MnRhNiIn [Pmmm] | SevenNet-0 (machine-learned potential) | incompressibility: 143 GPa
Ta$_{2}$Nb$_{3}$Au [Cmmm] | HSE06 | incompressibility: 193 GPa
AlGaSe$_{2}$ [Cm] | PET-OMAD-S+D3(BJ) (machine-learned potential) | incompressibility: 38 GPa
Zn$_{3}$Hg$_{2}$S$_{4}$Se [I-4m2] | Stillinger-Weber (force field) | incompressibility: 71 GPa